According to r2SCAN+rVV10, the (110) surface of AgHg2BS4 [Pmn21] has a surface energy of 0.35 J m⁻².
According to r2SCAN+rVV10, BaAg$_{2}$MnV$_{2}$O$_{8}$ [P$\bar{3}$, no. 147] (remark: the magnetic order is undecided) has a magnetic moment of 0.36 μB per atom.
According to r2SCAN+rVV10, a neutral missing selenium atom in K$_{2}$Zn$_{3}$Se$_{4}$ [Ibam, no. 72] has a change in total cell magnetization due to one vacancy of 0.00 μ_B.
According to r2SCAN, Ag13Ga5 [Pm] has a theoretical density of 9.59 g/cm³, an energy above the convex hull of competing phases of 1 meV atom⁻¹, a cohesive energy (E$_{coh}$) of 2.87 eV/atom and a DOS at the Fermi level of 0.23 per eV per atom.
According to r2SCAN+rVV10, Rb3PS4 [Pnma] has a modulus of elasticity in shear of 10 GPa and a Young's modulus of 25 GPa.
At the r2SCAN level, the (001) surface of Cs3IO5 [P4/nmm] shows a surface energy of 0.33 J m⁻².
According to r2SCAN+rVV10, LiY$_{2}$Zn$_{16}$ [R3m, no. 160] has a modulus of elasticity in shear of 57 GPa and a Young's modulus of 142 GPa.
At the HSE06, as a correction to r2SCAN+rVV10 level, the (11-1) surface of Cu2Ga2TeSe3 [C2] shows a HSE06 depth of the valence band maximum below the vacuum level of 5.48 eV and an EA (HSE06) of 4.14 eV.